Simulation summary

1. α-cristobalite SiO2(101) with a single-silanol density of 4.9 nm⁻², band of the O-H stretch of OH bonded to Si (one mode per cell) at the reacting site before the step O-MoOCl3* + H → O-MoOCl2* + HCl (earlier: MoOCl4 binds at O-H and loses Cl as HCl), 1.6 nm² cell: DFT (PBEsol) (remark: not checked against measurements; rough, from few k-points) infrared intensity (per cell, summed over both in-plane directions) 160 km/mol